An atomically thin sheet of Ge1 Se1 was studied in RPBE (remark: doubtful: it relaxed to a cell whose proportions differ from the given one's by over 8%), where its ionisation energy equals 4.92 eV.

An atomically thin sheet of S4 Sn1 Ti1 was studied in BLYP, where its ionisation energy equals 6.18 eV.

Within r2SCAN, an atomically thin sheet of Hf1 S6 Sn1 Zr1 (in-plane ε_xx = ε_yy = +1.2%) is found to have an ionisation energy of 7.07 eV.

An atomically thin sheet of O4 Sn3 Zn1 was studied in PBE (remark: doubtful), where its ionisation energy equals 5.23 eV.

An atomically thin sheet of Se2 Zr1 was studied in PBEsol, where its ionisation energy equals 6.31 eV.

Within PBE, an atomically thin sheet of Mo2 S1 Se3 (remark: doubtful) is found to have an ionisation energy of 5.26 eV.

Within RPBE, an atomically thin sheet of Sb1 Sc1 Se1 Te2 (uniaxially strained by -0.5% along a shortest lattice vector) (remark: doubtful) is found to have an ionisation energy of 5.65 eV.

An atomically thin sheet of Sb2 Se1 Te2 (in-plane ε_xx = ε_yy = -0.5%) was studied in PBE (remark: doubtful), where its ionisation energy equals 5.52 eV.

A sheet of Bi3SbTe6 was studied in PBE, where its ionisation energy equals 5.32 eV.

An atomically thin sheet of Cl1 P1 W1 (in-plane ε_xx = ε_yy = +2%) was studied in HSE06@PBE (remark: doubtful), where its ionisation energy equals 6.52 eV.

An atomically thin sheet of As1 S1 Sb1 Te2 was studied in AM05 (remark: doubtful), where its ionisation energy equals 5.69 eV.

Within PBEsol, an atomically thin sheet of Hf1 S2 (uniaxially strained by +1% along a shortest lattice vector) is found to have an ionisation energy of 6.29 eV.

Within HSE06@PBE, an atomically thin sheet of Ge1 S2 (uniaxial strain of +1.5% in the sheet plane, transverse to the shortest primitive vector) is found to have an ionisation energy of 6.32 eV.

Within PBEsol, an atomically thin sheet of Se1 Te1 W1 (remark: doubtful) is found to have an ionisation energy of 5.33 eV.

An atomically thin sheet of Bi1 Ga2 Sb3 Te9 (using the InGa2Sb3Te9 cell parameters) was studied in PBEsol (remark: doubtful), where its ionisation energy equals 4.95 eV.

A sheet of HfTiS2Se2 was studied in r2SCAN, where its ionisation energy equals 5.85 eV.

An atomically thin sheet of In1 Sb1 Se1 Te2 was studied in HSE06 (remark: doubtful), where its ionisation energy equals 4.76 eV.

A sheet of SnSe2 was studied in HSE06, where its ionisation energy equals 6.50 eV.

A sheet of WMoO6 (-1% biaxial strain in its plane) was studied in r2SCAN (remark: doubtful), where its ionisation energy equals 8.93 eV.

An atomically thin sheet of In1 S1 (in-plane ε_xx = ε_yy = +3%) was studied in PBEsol+D3, where its ionisation energy equals 6.26 eV.

Within PBEsol, an atomically thin sheet of Ga1 Ge2 S5 Sb1 (remark: doubtful) is found to have an ionisation energy of 5.21 eV.

An atomically thin sheet of In1 Se1 was studied in HSE06, where its ionisation energy equals 6.50 eV.

Within r2SCAN, an atomically thin sheet of Mo1 S4 W1 is found to have an ionisation energy of 5.97 eV.

Within HSE06@PBE, an atomically thin sheet of B1 N1 is found to have an ionisation energy of 6.62 eV.

A sheet of ZrSnS4 (+0.8% uniaxial strain in its plane, at right angles to a shortest lattice vector) was studied in rev-vdW-DF2, where its ionisation energy equals 6.70 eV.

An atomically thin sheet of As2 S3 (uniaxial strain of -1% in the sheet plane, transverse to the shortest primitive vector) was studied in HSE06@PBE, where its ionisation energy equals 6.26 eV.

Within r2SCAN, a sheet of LiInCl4 is found to have an ionisation energy of 8.43 eV.

An atomically thin sheet of As1 P1 Si2 was studied in AM05, where its ionisation energy equals 5.46 eV.

Within r2SCAN, an atomically thin sheet of S1 Se3 Ti2 (in-plane ε_xx = ε_yy = +3%) is found to have an ionisation energy of 6.62 eV.

An atomically thin sheet of Ge1 Se2 was studied in r2SCAN, where its ionisation energy equals 5.95 eV.

Within LAK, a sheet of Hf3TiSSe7 (+4% biaxial strain in its plane) is found to have an ionisation energy of 6.15 eV.

Within RPBE, a sheet of Sn3SSe5 (remark: doubtful) is found to have an ionisation energy of 6.03 eV.